Simulation summary

Q: What does HSE06 give for V_O near the interfaces of a ZrO$_{2}$/SiO$_{2}$ bilayer on Si(001) (1.7 Å into the amorphous SiO2 from interface 3, the second interface of SiO2 with ZrO2, at a site bonded to 2 Si) (remark: one site in one model; one charge is only metastable; this method missed its lab check)?
A: The Fermi energy relative to the Si VBM at which charge states +1 and 0 are equally stable is -0.89 eV, the energy from the +1/0 defect level up to the conduction band minimum of silicon is 2.01 eV, the (+1/0) charge transition level above the VBM of amorphous ZrO$_{2}$ is 2.41 eV, the trap level (+1/0) below E$_{C}$ of a-ZrO$_{2}$ is 2.65 eV, the (+1/0) charge transition level above the VBM of amorphous SiO$_{2}$ is 2.94 eV and the trap level (+1/0) below E$_{C}$ of a-SiO$_{2}$ is 4.53 eV.

Task: estimate the HSE06 result for a Si dangling bond (backed by three Si, a model of the Pb1 centre) with Al in place of the Si near the interface of Si4O5N2 on Si(001) (1.1 Å into the Si from interface 2) (remark: one site in one model; a metastable level; this method missed its lab check).
Answer: Fermi energy relative to the Si VBM at which charge states +2 and +1 are equally stable 0.87 eV

Task: estimate the HSE06 result for a Si dangling bond (backed by two Si and one O) with Al in place of the Si near the interface of HfO2/SiO2 on Si(001) (0.5 Å into the Si from interface 4, the lower (001) face of Si against SiO2) (remark: one site in one model; one charge is only metastable; this method missed its lab check).
Answer: Fermi energy relative to the Si VBM at which charge states 0 and -1 are equally stable 1.61 eV

Task: estimate the r2SCAN result for copper substituting for silicon with added hydrogen close to the interface between SiO$_{2}$ and Si(001) (3.6 Å into the Si from interface 1) (remark: one site in one model; one charge is only metastable; not checked against measurements).
Answer: Fermi energy relative to the Si VBM at which charge states -1 and -2 are equally stable 0.91 eV

Task: estimate the HSE06 result for V_O near the interfaces of a Hf$_{0.5}$Zr$_{0.5}$O$_{2}$/SiO$_{2}$ bilayer on Si(001) (0.1 Å into the amorphous Hf0.5Zr0.5O2 from interface 2, the first interface of SiO2 with Hf0.5Zr0.5O2) (remark: one site in one model; one charge is only metastable; the glass itself may hold the carrier; this method missed its lab check).
Answer: Fermi energy relative to the Si VBM at which charge states 0 and -1 are equally stable 1.29 eV

Task: estimate the HSE06 result for an N DB with two Si back bonds near the Si$_{3}$N$_{4}$/(001) Si interface (4.1 Å into the amorphous Si3N4 from interface 2) (remark: one site in one model; one charge is only metastable; this method missed its lab check).
Answer: Fermi energy relative to the Si VBM at which charge states 0 and -1 are equally stable -0.28 eV

Task: estimate the TASK result for an O vacancy with added 2 H near the interface of HfO2 on Si(001) (6.5 Å into the amorphous HfO2 from interface 1, the upper (001) face of Si against HfO2) (remark: one site in one model; one charge is only metastable; the passivant doesn't stay bonded at the defect; an unsure charge correction; its depth differs with its charge; the same calculation in HSE06 missed its lab check).
Answer: Fermi energy relative to the Si VBM at which charge states +4 and +2 are equally stable -0.78 eV and Fermi energy relative to the Si VBM at which charge states +3 and +2 are equally stable -2.05 eV

Task: estimate the r2SCAN result for interstitial H near the interface of Al2O3 on Si(001) (0.8 Å into the Si from interface 1, the upper (001) face of Si against Al2O3, bonded to 1 O at charge +1, bonded to 1 Si at charge -1) (remark: one site in one model; a metastable level in HSE06; its rebonding leaves an atom further out short of a bond; the same calculation in HSE06 missed its lab check).
Answer: Fermi energy relative to the Si VBM at which charge states 0 and -1 are equally stable 0.57 eV

Task: estimate the HISS result for V_O near the interfaces of an Al$_{2}$O$_{3}$/SiO$_{2}$ bilayer on Si(001) (1.4 Å into the amorphous SiO2 from interface 4, the lower (001) face of Si against SiO2, at a site bonded to 2 Si) (remark: one site in one model; one charge is only metastable; the same calculation in HSE06 missed its lab check).
Answer: Fermi energy relative to the Si VBM at which charge states +1 and 0 are equally stable -0.19 eV and Fermi energy relative to the Si VBM at which charge states 0 and -1 are equally stable 1.75 eV